Task: estimate the r²SCAN+rVV10 result for CdGa2Te2Se2 [C2].
Answer: minimum gallium–selenium bond distance d_min 2.43 Å, minimum gallium–tellurium bond distance d_min 2.61 Å and minimum cadmium–selenium bond distance d_min 2.67 Å

Task: estimate the r²SCAN+U result for trigonal NiBiAgF6 [P-31c, no. 163].
Answer: minimum nickel–fluorine bond distance d_min 2.01 Å, minimum bismuth–fluorine bond distance d_min 2.28 Å and minimum silver–fluorine bond distance d_min 2.46 Å

Task: estimate the r2SCAN result for monoclinic In4Au2Sr3 [C2/m, no. 12].
Answer: minimum gold–indium bond distance d_min 2.84 Å, minimum strontium–gold bond distance d_min 3.30 Å and minimum strontium–indium bond distance d_min 3.30 Å

Task: estimate the r2SCAN result for orthorhombic Ni6MoW [Pmm2, no. 25].
Answer: Ni–Ni nearest-neighbor distance 2.47 Å, minimum molybdenum–nickel bond distance d_min 2.49 Å and minimum tungsten–nickel bond distance d_min 2.49 Å

Q: What does r2SCAN give for rhombohedral TiScP2 [R-3m, no. 166]?
A: The minimum titanium–phosphorus bond distance d_min is 2.52 Å and the minimum scandium–phosphorus bond distance d_min is 2.62 Å.

Q: What does r²SCAN+rVV10 give for RbPbYO3 [P21/m]?
A: The minimum lead–oxygen bond distance d_min is 2.23 Å, the minimum yttrium–oxygen bond distance d_min is 2.28 Å and the minimum rubidium–oxygen bond distance d_min is 2.86 Å.

Task: estimate the r2SCAN result for rhombohedral Sc2PtMgO6 [R-3, no. 148].
Answer: minimum platinum–oxygen bond distance d_min 2.02 Å, minimum scandium–oxygen bond distance d_min 2.05 Å and minimum magnesium–oxygen bond distance d_min 2.08 Å

Task: estimate the r2SCAN result for tetragonal Sn3ZnPd4La2 [P-4m2, no. 115].
Answer: minimum palladium–tin bond distance d_min 2.61 Å, minimum palladium–zinc bond distance d_min 2.61 Å and minimum lanthanum–palladium bond distance d_min 3.45 Å

Task: estimate the r²SCAN+rVV10 result for orthorhombic BiSrAs [Cmcm, no. 63].
Answer: As–As nearest-neighbor distance 2.57 Å, Bi–Bi nearest-neighbor distance 3.15 Å and minimum strontium–arsenic bond distance d_min 3.32 Å

Q: What does r²SCAN+rVV10 give for triclinic TcPbLi2Cl8 [P-1, no. 2]?
A: The minimum lithium–chlorine bond distance d_min is 2.34 Å, the minimum technetium–chlorine bond distance d_min is 2.34 Å and the minimum lead–chlorine bond distance d_min is 2.83 Å.

Task: estimate the r2SCAN result for tetragonal Ga2Ni2Y [P4/nmm, no. 129].
Answer: minimum nickel–gallium bond distance d_min 2.34 Å and minimum yttrium–nickel bond distance d_min 3.08 Å

Q: What does r²SCAN+rVV10 give for Tl3UNp2S6 [C2/m]?
A: The minimum uranium–sulfur bond distance d_min is 2.80 Å, the minimum neptunium–sulfur bond distance d_min is 2.81 Å and the minimum thallium–sulfur bond distance d_min is 3.23 Å.

Task: estimate the r²SCAN+rVV10 result for DyHCl2 [P63/mmc].
Answer: minimum dysprosium–hydrogen bond distance d_min 2.14 Å and minimum dysprosium–chlorine bond distance d_min 2.77 Å

Task: estimate the r2SCAN result for orthorhombic Cu3PdLa2 [Fmmm, no. 69].
Answer: Cu–Cu nearest-neighbor distance 2.44 Å, minimum palladium–copper bond distance d_min 2.57 Å, minimum lanthanum–copper bond distance d_min 3.13 Å and minimum lanthanum–palladium bond distance d_min 3.16 Å

Q: What does r²SCAN+U give for monoclinic Li2MnVP2O8 [P21/m, no. 11]?
A: The minimum phosphorus–oxygen bond distance d_min is 1.52 Å, the minimum lithium–oxygen bond distance d_min is 2.09 Å, the minimum vanadium–oxygen bond distance d_min is 2.12 Å and the minimum manganese–oxygen bond distance d_min is 2.13 Å.

Task: estimate the r2SCAN result for rhombohedral Rh8Mg3La [R3m, no. 160].
Answer: Rh–Rh nearest-neighbor distance 2.57 Å, minimum magnesium–rhodium bond distance d_min 2.90 Å and minimum lanthanum–rhodium bond distance d_min 3.05 Å